* 3C-silicon carbide, neutral Si-site vacancy, 32-atom supercell, C-rich conditions: MACE-MPA-0 (machine-learned potential) formation energy 5.58 eV
* ZrBr3 (zirconium tribromide) (P6_3/mcm, #193), neutral B interstitial defect, 24-atom supercell, Zr-rich conditions: DFT (LDA) (remark: doubtful: it includes the strain energy of another functional's geometry) formation energy 3.30 eV
* Zr4HfC2N3 (Cm, #8), neutral H interstitial defect, 30-atom supercell, referenced to the pure elements: rev-vdW-DF2 (remark: doubtful: it includes the strain energy of another functional's geometry) formation energy 1.36 eV
* Pt4Os (R-3m, #166), neutral Pt-site vacancy (next to 12 Pt), 35-atom supercell, Pt-rich conditions: rev-vdW-DF2 (remark: doubtful: it includes the strain energy of another functional's geometry) formation energy 1.12 eV